Simulation summary

Within a dielectric-dependent hybrid with spin–orbit coupling, a Ba0.5Pb0.5Hf0.25Ti0.75O3/PbTiO3 heterostructure, coherently strained to (001)-oriented PbTiO3 is found to have a hole barrier from the first layer into the second of -0.200 eV, a calculated first layer's gap of 2.649 eV and a calculated second layer's gap of 2.467 eV. cubic BeTe(110) with a tetragonal CuAlSe2(110) overlayer was studied in HSE06 hybrid DFT, where its valence offset (film less substrate) equals -0.56 eV.